DFT results

formula & system & theory & remark & result \\
\hline
vitreous Al₂O₃ & reaction Al-O + HF → Al-F + H-O of one molecule with one Al-O bond, before reaction, with the molecule by one 1.85 Å bond chosen for a low TS, which joins the attacked Al (5 O neighbours) and the leaving O (3 Al neighbours, at 92° and 145° to the bond) & r2SCAN+rVV10 & a learned potential made the glass & Bader charge on the attacked Al atom 2.51 e; atoms-in-molecules (AIM) net charge of the leaving oxygen -1.61 e; AIM charge on the fluorine atom from the reactant molecule -0.82 e; Bader charge q(H) of the transferred atom 0.70 e \\
amorphous AlN & reaction Al-N + HBr → Al-Br + H-N of one molecule with one Al-N bond, at one 2.06 Å bond picked as typical, with the attacked Al bonded to 4 N, and the leaving N to 5 Al at angles of 90°, 96°, 110° and 154° to the bond, in the product & r2SCAN+rVV10 & a learned potential made the glass; other bonds change too; the molecule falls apart with no barrier; the attacked bond doesn't fully break & Bader charge on the attacked Al atom 2.39 e; atoms-in-molecules (AIM) net charge of the leaving nitrogen -2.05 e; AIM charge on the bromine atom from the reactant molecule -0.86 e; Bader charge q(H) of the transferred atom 0.38 e \\